HSE06 on r2SCAN geometries gives a Zn atom (bonded to 5 O; 3.84 Å from the defect) at an O vacancy holding one H (charge +1; as H on metal; the missing O was bonded to 2 Ga and 2 Zn; nearest metals Zn at 1.7 Å, Ga at 1.9 Å, Ga at 2.3 Å, Zn at 2.4 Å and Ga at 3.4 Å) in In-Ga-Zn oxide (amorphous, 1:3:2 metal atomic ratio) (remark: such values missed their lab check; a learned potential made the glass) a ⁶⁷Zn C_Q of -9.4 MHz.

HSE06 on r2SCAN geometries predicts that a Zn atom (bonded to 4 O; 3.07 Å from the defect) at interstitial H (charge -1; as a hydroxyl; nearest metals Zn at 2.2 Å, In at 2.5 Å, Zn at 2.5 Å, Zn at 2.6 Å and Zn at 2.7 Å) in a-In-Zn-O (cation ratio In:Zn = 1:2) (remark: such values missed their lab check; a learned potential made the glass; it may ionize in a larger cell; metals trap two of the electrons, and in HSE06 such forms are almost never as stable as charge +1; includes a lasting rearrangement of the glass) has a ⁶⁷Zn C_Q of -16.6 MHz.

LAK on r2SCAN geometries predicts that a Zn atom (bonded to 4 O; to 5 O without the defect; 3.49 Å from the defect) at interstitial H (charge +1; as a hydroxyl; nearest metals In at 2.4 Å, Zn at 2.5 Å, Zn at 2.6 Å, In at 2.6 Å and In at 2.6 Å) in In-Ga-Zn oxide (amorphous, 3:1:1 metal atomic ratio) (remark: such values missed their lab check; a learned potential made the glass) has a ⁶⁷Zn C_Q of 18.5 MHz.

r2SCAN predicts that a Zn atom (bonded to 4 O; 2.97 Å from the defect) at an O vacancy holding two H (charge 0; as two H on metals; the missing O was bonded to 2 In and 2 Zn; nearest metals In at 2.0 Å, Zn at 2.1 Å, Zn at 2.2 Å, In at 2.9 Å and Ga at 3.1 Å) in amorphous In-Ga-Zn oxide (In:Ga:Zn = 1:1:4) (remark: such values missed their lab check; a learned potential made the glass) has a ⁶⁷Zn C_Q of 19.1 MHz and an asymmetry parameter η of the electric field gradient tensor of 0.65.

r2SCAN gives a Zn atom (bonded to 4 O; 2.59 Å from the defect) at interstitial H (charge -1; as a hydroxyl; nearest metals Zn at 2.4 Å, Zn at 2.4 Å, Zn at 2.6 Å, Zn at 2.8 Å and In at 2.9 Å) in a-In-Zn-O (cation ratio In:Zn = 1:5) (remark: such values missed their lab check; a learned potential made the glass; it may ionize in a larger cell; metals trap two of the electrons, and in HSE06 such forms are almost never as stable as charge +1) a ⁶⁷Zn C_Q of 24.6 MHz and an asymmetry parameter η of the electric field gradient tensor of 0.53.

r2SCAN gives a Zn atom (bonded to 5 O; to 4 O without the defect; 3.92 Å from the defect) at an O vacancy holding one H (charge +1; as H on metal; the missing O was bonded to 1 In, 1 Ga and 1 Zn; nearest metals Zn at 1.8 Å, In at 2.0 Å, Ga at 2.5 Å, Ga at 3.3 Å and In at 3.7 Å) in amorphous InGaZnO₄ generated with a cooling rate of 3 K/ps (remark: such values missed their lab check; a learned potential made the glass; the sign means little, as η is near 1) a ⁶⁷Zn C_Q of 6.4 MHz and an asymmetry parameter η of the electric field gradient tensor of 0.98.

r2SCAN predicts that a Zn atom (bonded to 4 O; 2.92 Å from the defect) at an O vacancy holding one H (charge -1; as H on metal; the missing O was bonded to 2 Ga and 1 Zn; nearest metals Ga at 1.6 Å, Zn at 2.0 Å, Ga at 2.9 Å, Zn at 3.0 Å and Zn at 3.3 Å) in a-Ga-Zn-O (cation ratio Ga:Zn = 1:5) (remark: such values missed their lab check; a learned potential made the glass; metals trap two of the electrons, and in HSE06 such forms are almost never as stable as charge +1) has a ⁶⁷Zn C_Q of 47.1 MHz and an asymmetry parameter η of the electric field gradient tensor of 0.37.

HSE06 on r2SCAN geometries predicts that a Zn atom (bonded to 4 O; 3.19 Å from the defect) at an O vacancy (charge +2; the missing O was bonded to 1 In, 1 Ga and 2 Zn; nearest metals Ga at 2.1 Å, Zn at 2.4 Å, In at 2.6 Å, Zn at 2.8 Å and In at 3.1 Å) in In-Ga-Zn oxide (amorphous, 2:1:2 metal atomic ratio) (remark: such values missed their lab check; a learned potential made the glass; includes a lasting rearrangement of the glass; the sign means little, as η is near 1) has a ⁶⁷Zn C_Q of -21.7 MHz.

r2SCAN gives a Zn atom (bonded to 4 O; 3.99 Å from the defect) (the higher in coupling of 2 such) at an O vacancy with one H 3.9 Å away (charge -1; as H on metal; the missing O was bonded to 1 In and 3 Zn; the metals nearest to the vacant site are Zn at 1.5 Å, Zn at 1.7 Å, Zn at 1.8 Å, Zn at 2.6 Å and Zn at 2.9 Å) in amorphous In-Zn oxide (In:Zn = 1:3) (remark: such values missed their lab check; a learned potential made the glass; metals trap two of the electrons, and in HSE06 such forms are almost never as stable as charge +1) a ⁶⁷Zn C_Q of -18.6 MHz and an asymmetry parameter η of the electric field gradient tensor of 0.45.

r2SCAN predicts that a Zn atom (bonded to 4 O; 3.91 Å from the defect) at an O vacancy (charge +2; the missing O was bonded to 1 In and 3 Zn; nearest metals Zn at 2.2 Å, In at 2.2 Å, Zn at 2.3 Å, Zn at 2.3 Å and In at 2.8 Å) in In-Ga-Zn oxide (amorphous, 5:1:3 metal atomic ratio) (remark: such values missed their lab check; a learned potential made the glass) has a ⁶⁷Zn C_Q of -21.1 MHz and an asymmetry parameter η of the electric field gradient tensor of 0.70.

r2SCAN predicts that a Zn atom (bonded to 5 O; to 4 O without the defect; 2.61 Å from the defect) at interstitial H (charge -1; as a hydroxyl; nearest metals In at 2.5 Å, Zn at 2.6 Å, In at 2.7 Å, In at 2.7 Å and Zn at 2.8 Å) in In-Ga-Zn oxide (amorphous, 1:2:1 metal atomic ratio) (remark: such values missed their lab check; a learned potential made the glass; it may ionize in a larger cell; metals trap two of the electrons, and in HSE06 such forms are almost never as stable as charge +1; includes a lasting rearrangement of the glass; the sign means little, as η is near 1) has a ⁶⁷Zn C_Q of -15.4 MHz and an asymmetry parameter η of the electric field gradient tensor of 0.96.

r2SCAN gives a Zn atom (bonded to 4 O; 3.56 Å from the defect) at interstitial H (charge +1; as a hydroxyl; nearest metals Zn at 2.2 Å, Ga at 2.5 Å, Zn at 2.5 Å, Zn at 2.9 Å and Ga at 3.0 Å) in a-Ga-Zn-O (cation ratio Ga:Zn = 1:2) (remark: such values missed their lab check; a learned potential made the glass; the sign means little, as η is near 1) a ⁶⁷Zn C_Q of -19.5 MHz and an asymmetry parameter η of the electric field gradient tensor of 0.95.